Simulation summary

| compound | system | method | remark | EB(In 3d) − ⟨EB(In 3d, defect-free film)⟩ [eV] |
|---|---|---|---|---|
| amorphous form of InGaZnO4 | In atom (with a share of the trapped electrons; neighbours O at 2.13, 2.16, 2.26, 2.34 and 2.47 Å; nearest metal In at 2.96 Å; 3.86 Å from the defect) at an O vacancy holding one H (charge -1; as H on metal; the missing O was bonded to 3 In; nearest metals In at 1.9 Å, In at 2.0 Å, In at 2.2 Å, Zn at 3.0 Å and In at 3.1 Å) | LAK ΔSCF on r2SCAN geometries | not checked against measurements; a learned potential made the glass; it may ionize in a larger cell; metals trap two of the electrons, and in HSE06 such forms are almost never as stable as charge +1; without the cell's charged background, about 0.2 eV higher per unit of positive charge | -0.10 |